| Crystal | Space group | Method | Result |
|---|---|---|---|
| Mn<sub>2</sub>FeGe | P4/mmm | r²SCAN + SOC | magnetocrystalline anisotropy constant 0.15 MJ/m³; magnetic anisotropy ΔE 0.016 meV per magnetic atom |
| Na<sub>2</sub>MnS<sub>3</sub> | C2/m | r²SCAN + SOC | magnetocrystalline anisotropy constant 0.015 MJ/m³ |
| CaReBr<sub>6</sub> | R-3 | r²SCAN + SOC | magnetocrystalline anisotropy constant -1.22 MJ/m³; magnetic anisotropy ΔE -1.8 meV per magnetic atom |
| LiTl<sub>3</sub>Mn<sub>2</sub>Cl<sub>8</sub> | P-3m1 | r²SCAN + SOC | magnetocrystalline anisotropy constant 0.0016 MJ/m³; magnetic anisotropy ΔE 0.0019 meV per magnetic atom |
| MnZn3 | P63/mmc | r²SCAN + SOC | magnetocrystalline anisotropy constant -0.050 MJ/m³; magnetic anisotropy ΔE -0.017 meV per magnetic atom |
| YZrFe<sub>6</sub>B<sub>4</sub> | Pmmm | r²SCAN + SOC | magnetocrystalline anisotropy constant 0.55 MJ/m³; magnetic anisotropy ΔE 0.076 meV per magnetic atom; μ₀H_a 1.7 T; dimensionless magnetic hardness (κ) 1.01; BH_max limit 134 kJ/m³ |
| Fe<sub>2</sub>Rh<sub>3</sub>Pt<sub>3</sub> | Pmmm | r²SCAN + SOC | magnetocrystalline anisotropy constant 1.35 MJ/m³; magnetic anisotropy ΔE 0.48 meV per magnetic atom; μ₀H_a 3.7 T; dimensionless magnetic hardness (κ) 1.43; BH_max limit 167 kJ/m³ |
| Ti<sub>2</sub>CrAu | P4/mmm | r²SCAN + SOC | magnetocrystalline anisotropy constant 2.56 MJ/m³; magnetic anisotropy ΔE 0.99 meV per magnetic atom |
| millerite (NiS) | R3m | r²SCAN + SOC | magnetocrystalline anisotropy constant -0.10 MJ/m³; magnetic anisotropy ΔE -0.018 meV per magnetic atom |
| VCrMn<sub>2</sub> | P4/mmm | r²SCAN + SOC | magnetocrystalline anisotropy constant -0.012 MJ/m³; magnetic anisotropy ΔE -0.0011 meV per magnetic atom |
| FeRh<sub>4</sub>Ga<sub>5</sub> | P4/mmm | r²SCAN + SOC | magnetocrystalline anisotropy constant 0.093 MJ/m³; magnetic anisotropy ΔE 0.078 meV per magnetic atom |
| V<sub>4</sub>SiAs<sub>2</sub> | I4/mcm | r²SCAN + SOC | magnetocrystalline anisotropy constant -0.52 MJ/m³; magnetic anisotropy ΔE -0.083 meV per magnetic atom |